[HSE06] monoclinic ZrO2 (P21/c), Nb on Zr's site next to Sc on Zr's site, charge -1, spin 1/2, about C1 symmetry, nucleus: Zr with 7 O at 2.06 to 2.27 Å, 3.32 Å from the atom with the most spin (remark: not checked against measurements): quadrupole coupling eQVzz/h of ⁹¹Zr = -22.1 MHz, field-gradient asymmetry η = 0.22